compound & case & functional & remark & thermochemical threshold energy at 0 K [eV] \\
\hline
the gas-phase dissociative electron attachment e⁻ + SbH2(NH2) → SbH2 + NH2⁻ & - & CCSD(T)//ωB97X-D3(BJ) & not checked against measurements & 1.82 \\
polar dissociation of an isolated (COF)$_2$ molecule to CFCFO⁺ and O⁻ by electron impact & parent molecule: oxalyl fluoride & B2GP-PLYP-D3(BJ)//ωB97X-D3(BJ) & not checked against measurements & 16.61 \\